Computed values

| compound | system | method | net spin within the atom's Voronoi cell [electrons] |
|---|---|---|---|
| baddeleyite (zirconium(IV) oxide) | La–Ti complex (La_{Zr}–Ti_{Zr}), charge -2, spin 1/2, about C1 symmetry, nucleus: Zr with 7 O at 2.05 to 2.32 Å, 3.55 Å from the atom with the most spin | DD-PBE0 on HSE06 geometries | 0.004 |